Within DFT (r2SCAN), Bi3In5O12 in Ia-3d is found to have a closest In–O contact distance of 2.04 Å and a closest Bi–O contact distance of 2.51 Å.
Within DFT (r2SCAN), YPd₉Ga₂ in #123 is found to have a closest Pd–Ga contact distance of 2.71 Å, a NN Pd–Pd separation of 2.71 Å and a closest Y–Pd contact distance of 2.84 Å.
Within DFT (r2SCAN), SrCaZn2Ge2 in P-3m1 is found to have a closest Zn–Ge contact distance of 2.48 Å, a closest Ca–Zn contact distance of 3.19 Å and a closest Sr–Ge contact distance of 3.35 Å.
Li4FeSi2O7 in Cc was studied in r2SCAN+U, where its closest Si–O contact distance equals 1.61 Å, its closest Li–O contact distance equals 1.90 Å and its closest Fe–O contact distance equals 1.99 Å.